Computed values

CuAu4Zn3 [I4/mmm] was studied in r2SCAN, where its density equals 14.2 g/cm³.